Calculated properties

Within r2SCAN+rVV10, the (021) surface plane of In$_2$Te [Cmcm, no. 63] (terminated by In over In and Te) is found to have a work function of 4.13 eV.
The (001) surface plane of N$_2$TaY [Pnma, no. 62] (terminated by half a plane of N over Ta, Y, N, N, Y, Ta, 2 N and Ta) was studied in r2SCAN, where its work function equals 4.48 eV.
Within r2SCAN, the (111) surface plane of half-Heusler MgPtSb (terminated by Mg over Pt) is found to have a work function of 3.02 eV.
The (101) surface plane of Rh$_3$Si$_2$Y [Imma, no. 74] (terminated by Rh over 2 Si) was studied in r2SCAN, where its work function equals 4.56 eV.
The (001) surface plane of Ni$_2$P$_2$Sr [I4/mmm, no. 139] (terminated by P over 2 Ni) was studied in r2SCAN, where its work function equals 5.00 eV.
Within r2SCAN, the (001) surface of LuNi2Si2 [I4/mmm] (ending in Lu over Si) is found to have a work function of 3.17 eV.
The (100) surface plane of Eu$_2$Ge [Pnma, no. 62] (terminated by Eu over Eu) was studied in r2SCAN, where its work function equals 2.53 eV.
The (100) surface of CoIn3 [P42/mnm] (ending in half a plane of In over CoIn2) was studied in r2SCAN, where its work function equals 4.21 eV.